compound; case; method; remark; result
TiO2 in the anatase structure; film orientation: (101), biaxial strain: -0.5%, SG: C2/m; HSE06 on r2SCAN+rVV10 geometries; not checked against measurements; calculated VBM–CBM gap 3.69 eV
monolayer H-WTe2 on a polar monolayer of α-In2Se3; 2×2 on √3×√3 cells, rotated by 30°, the polar layer strained to fit, the polar layer's dipole away from H-WTe2, which lies on its sixfold side; rev-vdW-DF2; "not checked against measurements; rough, as the gap is nearly or fully closed; a negative gap means that bands overlap"; calculated VBM–CBM gap -0.16 eV
layered hexagonal (held flat) AlN with Sc on 8.33% of the cation sites; clamped to the wurtzite phase's (0001) plane at 0% biaxial strain, one quasi-random Al44Sc4N48 cell; HSE06 on r2SCAN+rVV10 geometries; this method missed its lab check; calculated VBM–CBM gap (counting any defect levels) 3.85 eV
Mo:HfO2, tetragonal P42/nmc, 12.5% cation-site substitution with 6.25% cation-site vacancies as charge compensation; zero stress, one Hf26Mo4O64 special quasirandom structure (SQS); r2SCAN+rVV10; "not checked against measurements; the tetragonal cell is distorted, and is tetragonal only on average"; calculated VBM–CBM gap (counting any defect levels) 2.43 eV
P42/nmc tetragonal Hf0.5Zr0.5O2 containing 12.5% gadolinium and 12.5% tantalum on the metal sites; zero stress, one Hf12Zr12Gd4Ta4O64 special quasirandom structure (SQS); DFT (r2SCAN); "not checked against measurements; 4f levels left out"; calculated VBM–CBM gap (counting any defect levels) 4.34 eV
wurtzite GaN doped with 16.7% La on the cation sites; Ga40La8N48 SQS (one configuration), (0001) film strained biaxially by -2%, homogeneous +P to -P or reverse switching through the layered hexagonal structure; HSE06 on r2SCAN+rVV10 geometries; -; calculated VBM–CBM gap (at the transition state) 2.02 eV
(Ga, V) co-doped rutile TiO2 with 1 Ga and 1 V on Ti sites in 8 formula units; most stable configuration found, fully relaxed cell, P1 symmetry; DD-PBE0 on r2SCAN+rVV10 geometries; not checked against measurements; calculated VBM–CBM gap 2.93 eV
Li and Nb co-doped wurtzite GaN (16.7% and 16.7% of cation sites, respectively); zero stress, one Ga32Li8Nb8N48 special quasirandom structure (SQS); hybrid DFT (HSE06); this method missed its lab check; calculated VBM–CBM gap (counting any defect levels) 1.18 eV
polar orthorhombic (Pca21) HfO2; (011) film, εxx = εyy = +1%; DFT (LDA); not checked against measurements; calculated VBM–CBM gap 4.34 eV
layered hexagonal (held flat) AlN with Gd on 16.7% of the cation sites; stress-free, one quasi-random Al40Gd8N48 cell; DFT (LDA); "the same calculation in HSE06 missed its lab check; 4f levels left out"; calculated VBM–CBM gap (counting any defect levels) 2.12 eV
tetragonal (P42/nmc) ZrO2 with Al on 6.25% of the cation sites and Ta on 6.25% of the cation sites; clamped to the polar phase's (001) plane at -2% biaxial strain, in its own lowest orientation, one quasi-random Zr28Al2Ta2O64 cell; HSE06 on r2SCAN+rVV10 geometries; "not checked against measurements; the tetragonal cell is distorted, and is tetragonal only on average"; calculated VBM–CBM gap (counting any defect levels) 5.34 eV
ZrO2:Y (6.25 cat%) in the monoclinic P21/c phase with compensating V_O on 1.56% of sites; epitaxially strained to the (001) plane of the polar phase at -1% biaxial strain, in its own lowest-energy orientation, single Zr30Y2O63 SQS; DFT (LDA); not checked against measurements; calculated VBM–CBM gap (counting any defect levels) 3.60 eV